First-principles data

Within r²SCAN+rVV10, calcium-ferrite-type CaGa$_{2}$O$_{4}$ is found to have a bulk modulus B$_{0}$ of 195 GPa.
Mn$_{2}$Co$_{2}$GeSi in #26 was studied in r²SCAN, where its magnetic moment per atom equals 1.33 μ_B/atom.
a (01$\bar{1}$5)-oriented epsilon-Hf$_{3}$N$_{2}$ surface was studied in r²SCAN, where its H adsorption energy (r2SCAN) equals -1.48 eV, its N adsorption energy (r2SCAN) equals -3.30 eV and its r2SCAN adsorption energy of H relative to that of N equals 1.816 eV.
Within r²SCAN, CaLaPt$_{2}$ in #38 is found to have a formation energy per atom of -1.15 eV per atom.
Within r²SCAN, Ba$_{8}$HfTi$_{7}$O$_{24}$ in #107 is found to have a surface oxygen vacancy formation energy of 5.78 eV.
a (111)-oriented Al$_{12}$Si surface in #204 was studied in r²SCAN, where its workfunction equals 4.21 eV.
a (311)-oriented C15 HfFe$_{2}$ surface was studied in r²SCAN, where its r2SCAN energy change on adsorption of NH$_{3}$ without dissociation equals -1.30 eV.
Within r²SCAN, the (01$\bar{1}$5) facet of Sr$_{3}$V$_{2}$O$_{8}$ (strontium orthovanadate) in #166 is found to have an E$_{ads}$(H) on an anion of 0.36 eV.